Formula & Space group & System & Functional & Remark & Calculated band gap [eV] & experimental value \\
\hline
yttrium orthoaluminate (YAlO$_{3}$) & #156 & -3% isotropic strain within the (0001) plane & DFT-HSE06 & - & 4.7 & - \\
SnZrCl$_{6}$ & #148 & ε = +1.6% along [0001], all other strain components zero & DD-r2SCANH & - & 4.1 & - \\
In3GaSe3S & R3m & +1.5% shear strain between [1-100] and [0001] & PBE0 & - & 1.9 & - \\
MgCd2Zn2Se5 & Imm2 & on the lattice of MgCd2Zn2S5 & DFT-r2SCAN & - & 2.0 & - \\
Sc$_{2}$CdIn & #225 & - & HISS & - & 0.0 & - \\
Cs$_{2}$SrFeO$_{6}$ & #225 & - & DFT-r2SCAN & not the ground state; doubtful: the gap is so narrow that the bands may be crossed or inverted & 0.0 & - \\
HfAl$_{2}$ & #191 & - & OFR2 & - & 0.0 & - \\
LaGa$_{2}$Cu$_{3}$O$_{6}$ & #12 & - & r2SCANh & - & 2.3 & - \\
germanium tetrabromide (GeBr$_{4}$) & #121 & constrained to the SiBr$_{4}$ lattice & M06-SX & - & 4.8 & - \\
ScNbCo$_{4}$ & #216 & - & rMS-RPBEl & - & 0.0 & - \\
MgIn2O4 & Cmcm & - & DFT-HSE06 & - & 3.0 & - \\
BeHg3TeS3 & R3m & -1.6% uniaxial strain along [1-100] & DD-r2SCANH & - & 1.3 & - \\
AgCr$_{4}$NiSe$_{8}$ & #216 & - & PBEsol+DMFT & - & 0.0 & - \\
Ta$_{2}$Cu & #11 & - & DFT-HSE06 & - & 0.0 & - \\
Rb$_{2}$K$_{2}$BeP$_{2}$ & #160 & - & DFT-HSE06 & - & 1.7 & - \\
Fe2GaV & Fm-3m & - & PBEsol+DMFT & - & 0.0 & - \\
MgPb3SnTe5 & R3m & - & B3LYP & - & 1.5 & - \\
CdNS3 & R-3 & - & TASK & - & 0.0 & - \\
Zn2SeTe & R3m & - & GW (G0W0@HSE06) & - & 2.0 & ZnSe0.5Te0.5 (alloy, F-43m): band gap = 2.3 eV \\
CsHg$_{2}$GaSe$_{4}$ & #23 & - & DFT-HSE06 & - & 2.4 & - \\
LiY$_{4}$Zn$_{2}$Al & #166 & - & DFT-HSE06 & - & 0.0 & - \\
LiLa$_{2}$FeO$_{6}$ & #148 & - & r2SCANh & not the ground state & 2.3 & - \\
ordered Ga$_{1.5}$Al$_{0.5}$PBi & #38 & - & DFT-r2SCAN & - & 0.0 & - \\
Pb$_{3}$ZnSSe$_{3}$ & #38 & - & DFT (LDA) & doubtful: the gap is so narrow that the bands may be crossed or inverted & 0.1 & - \\